Task: estimate the r2SCAN result for In substituting for Ga (site 1 of 3) in Mg2CuGa8 (Cmmm) (1 in 24).
Answer: mean density of states in a window of roughly ±0.4 eV centred on E<sub>F</sub> 0.345 states/eV per atom

Task: estimate the TPSS result for tetragonal Ga<sub>3</sub>PtBa (#107).
Answer: mean density of states in a window of roughly ±0.4 eV centred on E<sub>F</sub> 0.495 states/eV per atom